Simulation summary

DFT-r2SCAN gives W on Ga's site with added F near the interface of amorphous SiO2 on amorphous InGaZnO4 (model 2) (2.5 Å into the amorphous InGaZnO4 from interface 1) (remark: one site in one model; one charge is only metastable; the glass itself may hold the carrier; includes a wider rearrangement of the stack; the same calculation in HSE06 missed its lab check) an E_t − E_v (+2/+1), a-InGaZnO₄ of 1.85 eV.
DFT-HSE06 gives an O vacancy near the interface of amorphous HfO2 on amorphous InGaZnO4 (4.0 Å into the amorphous InGaZnO4 from interface 1, at a site bonded to 3 Ga) (remark: one site in one model; a metastable level; the glass itself may hold the carrier; not converged with the cell's size; this method missed its lab check) an E_t − E_v (+1/0), a-InGaZnO₄ of 2.05 eV, a depth of the (+1/0) defect level below the conduction band edge of amorphous InGaZnO₄ of 0.58 eV, an E_t − E_v (+1/0), a-HfO₂ of 1.80 eV and a depth of the (+1/0) defect level below the conduction band edge of amorphous HfO₂ of 3.75 eV.
DFT-HSE06 gives near-interface Cu_Ga in an a-Al₂O₃/a-InGaZnO₄ stack (1.9 Å into the amorphous InGaZnO4 from interface 1) (remark: one site in one model; an unsure charge correction; this method missed its lab check) an E_t − E_v (0/-1), a-InGaZnO₄ of 1.47 eV.